Calculated properties

zinc-blende GaAs (space group F-43m), Se on As's site, charge +1 / DFT (r2SCAN) (remark: such values missed their lab check; one k-point can split like atoms by about 0.3 eV) / mean initial-state As 3d binding energy shift of 11 atoms at 4.0 Å from the defect centre, relative to the pristine crystal: 0.27 eV